{"compound": "α-Al2O3", "space_group": "R-3c", "system": "Y on Al's site next to a vacancy of O, net spin 1 μB at charge -1 and 0 μB at charge -2", "method": "DD-r2SCAN", "remark": "the spin is unsure", "transition level above valence band (-1/-2) [eV]": 9.09, "transition level below conduction band (-1/-2) [eV]": 1.06}
{"compound": "clean GaAs(110) surface under −3.0% in-plane strain", "system": "reaction PH3(g) → PH2* + H* (dissociative adsorption; PH2 goes to the Ga atom and H to the As atom) at two bonded surface atoms (bare Ga and bare As), 1.27 nm² surface cell", "method": "ωB97M-V//r2SCAN+rVV10", "remark": "r2SCAN+rVV10 missed its lab check on barriers", "activation barrier (from the adsorbed state) [eV]": 1.79, "transition-state energy (relative to the separated reactants) [eV]": 1.03, "reverse barrier [eV]": 1.47}
{"compound": "the gas-phase oxidative addition Ru(tmm)(CO)2 + PH3 → RuH(PH2)(tmm)(CO)2", "system": "tmm: trimethylenemethane", "method": "ωB97X-D3(BJ)", "Hirshfeld charge on the Ru in the first reactant [e]": 0.34, "P-H distance (reacting bond in the second reactant) [Å]": 1.42, "P-H Mayer bond order (reacting bond in the second reactant)": 0.98, "Hirshfeld charge on the P in the second reactant [e]": 0.02}
{"compound": "amorphous Ga2O3", "system": "O atom (bonded to 3 Ga; 2.68 Å from the defect) at interstitial H (charge -1; as H on metal; nearest metals Ga at 1.6 Å, Ga at 2.0 Å, Ga at 2.7 Å, Ga at 2.9 Å and Ga at 2.9 Å)", "method": "DFT (r2SCAN)", "remark": "not checked against measurements; a learned potential made the glass; usually not the lowest form at this charge; without the cell's charged background, about 0.2 eV higher per unit of positive charge; with the core hole its sign may differ", "initial-state O 1s binding-energy shift (relative to its element's mean in the defect-free film) [eV]": -0.66, "initial-state O 1s binding-energy shift (relative to the same atom without the defect) [eV]": -0.03}
{"compound": "interstitial O in amorphous In-Ga-Zn oxide (In:Ga:Zn = 1:1:2)", "system": "at a site where it rests at charge 0 as a peroxide ion, with O bonded to Ga at 1.93 Å, Zn at 2.04 Å, and O bonded to Ga at 1.89 Å, Zn at 1.97 Å, Fermi level at the conduction band minimum, against ½O2", "method": "hybrid DFT (HSE06)", "remark": "a learned potential made the glass; not checked against measurements, and a related check on crystals missed; one site in one model; includes a lasting rearrangement of the glass", "formation energy (charge 0) [eV]": 1.04}
{"compound": "a-InGaO (In:Ga = 1:5)", "system": "O atom (bonded to 3 Ga; 3.62 Å from the defect) at an O vacancy holding one H (charge +1; as H on metal; the missing O was bonded to 1 In and 2 Ga; nearest metals Ga at 1.6 Å, Ga at 2.0 Å, In at 2.5 Å, Ga at 3.3 Å and Ga at 3.6 Å)", "method": "DFT (r2SCAN)", "remark": "such values missed their lab check; a learned potential made the glass", "quadrupole coupling C_Q of ¹⁷O [MHz]": 5.48, "field-gradient asymmetry η": 0.40}
{"compound": "a-GaZnO (Ga:Zn = 2:1)", "system": "O atom (neighbours Ga at 1.84 Å (which has 4 O), Ga at 1.88 Å (5 O), Zn at 1.97 Å (4 O)), quenched sample no. 2, free of defects, convolved with a 1 eV broadening function, energies calibrated on the observed peak of ZnO", "method": "LAK with a full core hole on r2SCAN geometries", "remark": "not checked against measurements; a learned potential made the glass", "peak cross-section of the O K-edge absorption (the only peak) [Mb]": 1.04}
{"compound": "clean Mo(110)", "system": "C atom (in C4H11NSi; bonded to 3 H and C) of reacted SiH3(NEt2) (split into C4H11NSi (on Mo) and 2 × H (on Mo)), surface coverage 0.89 nm⁻²", "method": "r2SCAN ΔSCF on r2SCAN+rVV10 geometries", "remark": "not checked against measurements; other products may be lower", "initial-state part of the C 1s shift (relative to C bonded to 3 H and C in gaseous SiH3(NEt2), after adding the adsorbate-free surface's work function) [eV]": 1.26}
{"compound": "amorphous SiOCN with 11% H (modelled as Si40O40N18C10H14)", "system": "reaction Si-C + HCl → Si-Cl + H-C of one molecule with one Si-C bond, lowest found in a search over such bonds", "method": "rev-vdW-DF2 on r2SCAN+rVV10 geometries", "remark": "barely checked against measurements; the glass is a bond-switching model; probably about 0.2 eV too low, to judge by coupled cluster on molecules; includes a lasting rearrangement of the glass; a higher saddle may lie on the way", "transition-state energy (relative to the free gas and the empty glass) [eV]": 1.12}
{"compound": "a layer of atomic O on the Pd(111) surface", "system": "5.0 O atoms/nm²", "method": "r2SCAN+rVV10 on rescaled rev-vdW-DF2 geometries", "remark": "the same calculation in rev-vdW-DF2 missed its lab check on pure metals", "mean adsorption energy per O atom (O taken from gaseous H2O minus H2, negative if exothermic) [eV]": 1.00}
{"compound": "amorphous 2:1:3 indium-gallium-zinc oxide", "system": "O atom (neighbours Ga at 1.93 Å (which has 4 O), Zn at 1.95 Å (4 O), Zn at 2.07 Å (4 O), In at 2.38 Å (6 O)), quenched sample #6, defects: none, rearranged to lower energy, broadening: 1 eV, energy calibration: measured ZnO peak", "method": "r2SCAN with half a core hole", "remark": "such values missed their lab check; a learned potential made the glass", "onset of the O K-edge absorption (where the cross-section reaches 0.25 Mb) [eV]": 532.30, "centroid of the O K-edge absorption (over 528 to 548 eV) [eV]": 538.36, "peak energy of the O K-edge absorption (1st of 4 peaks) [eV]": 534.6, "peak energy of the O K-edge absorption (2nd of 4 peaks) [eV]": 537.3, "peak energy of the O K-edge absorption (3rd of 4 peaks) [eV]": 543.4, "peak energy of the O K-edge absorption (4th of 4 peaks) [eV]": 546.7}
{"compound": "dimerized Si(100) (2×1) with a monolayer of F, one on each dimer atom", "system": "N atom (in C6H18N3Ti; bonded to 2 C and Ti; one of 3 alike) of reacted Ti(NMe2)4 (split into C6H18FN3Ti (with F from the slab, with no bond to the surface) and C2H6N (on Si)), surface coverage 0.85 nm⁻²", "method": "PBEsol ΔSCF on r2SCAN+rVV10 geometries", "remark": "its lab check passed, but had no case like this; other products may be lower", "core-level N 1s binding energy (from the vacuum level of the adsorbate-free surface, calibrated to one measured line) [eV]": 403.84}
{"compound": "amorphous InGaZnO4", "system": "O atom (neighbours Zn at 1.91 Å (which has 4 O), Ga at 1.93 Å (5 O), In at 2.06 Å (5 O); 3.18 Å from the defect) at an O vacancy with one H 2.3 Å away (charge -1; as H on metal; the missing O was bonded to 3 In and 1 Ga; the metals nearest to the vacant site are In at 1.9 Å, In at 1.9 Å, Ga at 2.1 Å, In at 2.6 Å and Ga at 3.6 Å)", "method": "HSE06 on r2SCAN geometries", "remark": "such values missed their lab check; a learned potential made the glass; it may ionize in a larger cell; metals trap two of the electrons, and in HSE06 such forms are almost never as stable as charge +1", "quadrupole coupling C_Q of ¹⁷O [MHz]": 6.24, "field-gradient asymmetry η": 0.73}
{"compound": "baddeleyite (zirconia)", "system": "substitutional fluorine on the oxygen site paired with substitutional lanthanum on the zirconium site, charge +1, spin 1/2, on the O site with 3 Zr at a mean 2.09 Å, about C1 symmetry, nucleus: F with 2 Zr at 2.10 to 2.25 Å and 1 La at 2.32 Å, part of the defect, 3.11 Å from the atom with the most spin", "method": "hybrid DFT (HSE06)", "remark": "a lower, rearranged state exists; in a test radical the isotropic part was over 25% off the all-electron value", "isotropic ¹⁹F hyperfine coupling a [MHz]": -0.15, "axial ¹⁹F hyperfine coupling b (A∥ = a + 2b) [MHz]": 1.31}
{"compound": "C-doped AlP (F-43m, 7.6×10²⁰ cm⁻³, 3.12% of P sites substituted)", "system": "periodic dopants in charge state q = 0, undoped lattice parameters from r2SCAN", "method": "DFT (r2SCAN)", "remark": "not checked against measurements", "change from spin-orbit coupling in the Fermi level's depth in the band (undoped host with as many holes in rigid bands) [eV]": 0.019}
{"compound": "amorphous In-Ga-Zn oxide (In:Ga:Zn = 5:1:3)", "system": "O atom (bonded to 2 In and 2 Zn; 3.63 Å from the defect) at an O vacancy holding one H (charge -1; as H on metal; the missing O was bonded to 1 In, 1 Ga and 1 Zn; nearest metals Zn at 1.5 Å, In at 2.1 Å, Ga at 2.5 Å, Zn at 3.3 Å and Zn at 3.4 Å)", "method": "DFT (r2SCAN)", "remark": "such values missed their lab check; a learned potential made the glass; it may ionize in a larger cell; metals trap two of the electrons, and in HSE06 such forms are almost never as stable as charge +1", "quadrupole coupling C_Q of ¹⁷O [MHz]": 3.95, "field-gradient asymmetry η": 0.50}
{"compound": "reaction MoOF4 + CH3CH(CH3)OH → MoO(CH3CH(CH3)O)F3 + HF in the gas phase", "method": "r2SCAN-D4//ωB97X-D3(BJ)", "remark": "the same calculation in ωB97M-V missed its lab check on transition metals' reaction enthalpies", "reaction enthalpy at 298 K [kJ/mol]": -10.6}
{"compound": "α-cristobalite SiO2(101) with 4.9 single silanols per nm²", "system": "band of the Si-O stretch of O bonded to Ru and Si (one mode per cell) at the reacting site before the step O-Ru(C5H5)(CO)2* + H2O → O-Ru(OH)(CO)2* + CpH (earlier: RuCpEt(CO)2 binds at O-H and loses Et as C2H6), 1.6 nm² cell", "method": "rev-vdW-DF2", "remark": "not checked against measurements", "infrared intensity (per cell, field normal to the surface) [km/mol]": 240}
{"compound": "bare Re(0001)", "system": "reaction W(CO)6 → W(CO)5* + CO* (dissociative adsorption), 1.05 nm² cell", "method": "transition-state theory on rev-vdW-DF2//r2SCAN+rVV10", "remark": "r2SCAN+rVV10 missed its lab check on barriers; a barrierless path may exist; a higher saddle may lie on the way; a lower path may exist; the saddle may be that of another motion", "log10 of the rate constant of crossing the barrier in s⁻¹ (from the adsorbed state, 100 °C)": 8.9, "log10 of the rate constant of crossing the barrier in s⁻¹ (from the adsorbed state, 200 °C)": 9.6, "log10 of the rate constant of crossing the barrier in s⁻¹ (from the adsorbed state, 300 °C)": 10.0, "log10 of the rate constant of crossing the barrier in s⁻¹ (from the adsorbed state, 400 °C)": 10.3}
{"compound": "reactant adduct in the vapor-phase protolysis step BBr3 + PH3 → BBr2PH2 + HBr", "system": "multiplicity: singlet", "method": "PBE0-D3(BJ)//ωB97X-D3(BJ)", "remark": "not checked against measurements", "enthalpy at 298 K relative to the separated reactants [kJ/mol]": -58.9}
{"compound": "GaMe3 adsorbed on fluorinated bixbyite Y2O3(111), with 9.3 F per nm²", "system": "0.52 intact molecules per nm²", "method": "HSE06-D3//r2SCAN+rVV10", "remark": "not checked against measurements; one of several forms of this termination", "adsorption energy (negative if bound) [eV]": -1.58}
{"compound": "interstitially incorporated Ga in amorphous Ru37Ta37N26", "system": "optimized from starting points in the largest free-volume pockets, avg. over sites", "method": "RPBE on r2SCAN geometries", "remark": "not checked against measurements; a learned potential made the glass", "solution energy (against bulk Ga) [eV]": 0.75}
{"compound": "atomic N adsorbed on AlN(10-10), with one NH2 on each top Al and one H on each top N", "system": "coverage 1.08 per nm²", "method": "r2SCAN+rVV10", "remark": "at best metastable, as a reacted form is lower in r2SCAN+rVV10", "deformation energy of the surface [eV]": 0.00, "interaction energy of the deformed adsorbate and surface [eV]": -0.19, "nonlocal dispersion term of the adsorption energy [eV]": -0.08, "zero-point energy change on adsorption [eV]": 0.01, "highest harmonic wavenumber of the adsorbate [cm-1]": 109}
{"compound": "a-GaZnO (Ga:Zn = 1:5)", "system": "O atom (bonded to 4 Zn; 2.75 Å from the defect) at an O vacancy holding one H (charge -1; as H on metal; the missing O was bonded to 4 Zn; nearest metals Zn at 1.9 Å, Zn at 2.0 Å, Zn at 2.1 Å, Zn at 2.2 Å and Zn at 3.4 Å)", "method": "HSE06 on r2SCAN geometries", "remark": "such values missed their lab check; a learned potential made the glass; it may ionize in a larger cell; metals trap two of the electrons, and in HSE06 such forms are almost never as stable as charge +1", "quadrupole coupling C_Q of ¹⁷O [MHz]": 1.72}
{"compound": "monoclinic HfO2", "space_group": "P21/c", "system": "C on O's site next to Lu on Hf's site, charge +3, on the O site with 3 Hf at 2.04 to 2.14 Å, atom: O with 3 Hf at 2.13 to 2.25 Å and 1 Lu at 2.21 Å, 2.2 Å from the defect", "method": "HSE06 ΔSCF on r2SCAN geometries", "remark": "such values missed their lab check", "core-level O 1s binding-energy shift (relative to the same site in the perfect crystal) [eV]": 0.79, "core-level O 1s binding-energy shift (relative to the mean over O's sites in the perfect crystal) [eV]": 1.05}
{"compound": "amorphous In-Ga-Zn oxide (In:Ga:Zn = 2:3:1)", "system": "In atom (bonded to 5 O; 3.46 Å from the defect) at an O vacancy holding one H (charge +1; as H on metal; the missing O was bonded to 1 In, 2 Ga and 1 Zn; nearest metals Ga at 1.8 Å, Zn at 2.2 Å, In at 2.4 Å, Ga at 3.1 Å and Zn at 3.5 Å)", "method": "DFT (r2SCAN)", "remark": "such values missed their lab check, which had only other elements; a learned potential made the glass; includes a lasting rearrangement of the glass; the sign means little, as η is near 1", "quadrupole coupling C_Q of ¹¹⁵In [MHz]": -121, "field-gradient asymmetry η": 0.98}
{"compound": "the aqueous reaction HCl + Hf(OH)3(NH2) → NH3 + HfCl(OH)3", "system": "undissociated molecules at 1 mol/L in pure water, no explicit solvent", "method": "DLPNO-CCSD(T)/CBS//B3LYP-D4 plus ωB97M-V/SMD solvation", "remark": "checked against only a few measurements", "Gibbs energy of reaction at 25 °C [kJ/mol]": -113.3}
{"compound": "gas-phase ligand exchange Rh(hfac)(CO)2 + BH3 → RhH(CO)2 + BH2OC(CF3)(CHC(CF3)(O))", "system": "hfac: hexafluoroacetylacetonate", "method": "PW6B95-D3(BJ)//ωB97X-D3(BJ)", "remark": "not checked against measurements; one step's saddle wasn't found in DFT", "transition-state enthalpy at 298 K (relative to the separated reactants, singlet path, step 2 of 2) [kJ/mol]": -34.7}
{"compound": "the reaction Al(CH3)2Cl2* → Al(CH3)2Cl* + Cl* on Al-terminated D023-ZrAl3(110)", "method": "optB88-vdW//rev-vdW-DF2", "remark": "the same calculation in rev-vdW-DF2 missed its lab check", "activation barrier from the adsorbed reactant [eV]": 0.49}
{"compound": "clean Si-Co-Si trilayer-terminated CoSi2(111)", "system": "N atom (bonded to 2 C and Al) of intact adsorbed Al(NMe2)3, surface coverage 0.91 nm⁻²", "method": "RPBE ΔSCF on r2SCAN+rVV10 geometries", "remark": "not checked against measurements; the hole is probably overscreened in this small cell", "core-level N 1s binding-energy shift (relative to N bonded to 2 C and Al in gaseous Al(NMe2)3, after adding the adsorbate-free surface's work function) [eV]": -0.62}
{"compound": "zinc-blende GaP", "space_group": "F-43m", "system": "As on Ga's site, neutral", "method": "PBEsol (partly with r2SCAN force constants) + T-matrix", "remark": "not checked against measurements; from a small supercell, whose images affect the defect strongly; the force constants are rough", "lowest resonant phonon-scattering frequency (sharp or broad, from the scattering phase shifts) [THz]": 1.9}
{"compound": "gas-phase conversion of MoCl2I2 to MoClI3 via protonolysis by HI with release of HCl", "method": "ωB97X-D3(BJ)", "Mo-I distance (new bond in the first product) [Å]": 2.53, "Mo-I Mayer bond order (new bond in the first product)": 1.27, "Hirshfeld charge on the Mo in the first product [e]": 0.41, "H-Cl distance (new bond in the second product) [Å]": 1.28, "H-Cl Mayer bond order (new bond in the second product)": 0.99}